Calculated properties

r2SCAN ΔSCF on r2SCAN+rVV10 geometries run on adsorbate-free Ir (111) facet, surface Ir atom (bonded to 9 Ir, and to N and Hf of the adsorbate; 0.2 Å above the adsorbate-free surface's top heavy atom; one of 2 alike) beside the adsorbed product of the step Hf(NMe2)4 → Hf(NMe2)3* + NMe2*, coverage 0.98 × 10¹⁴ cm⁻² (remark: its lab check passed, but had no case like this; the product may have lower forms) finished: BE(Ir 4f7/2) relative to the Fermi edge with single-line experimental calibration = 60.64 eV, Ir 4f7/2 binding energy shift relative to the substrate peak = -0.17 eV, initial-state contribution to the Ir 4f7/2 core-level shift relative to the substrate peak = -0.27 eV, final-state term of ΔEB(Ir 4f7/2) relative to the substrate peak = 0.10 eV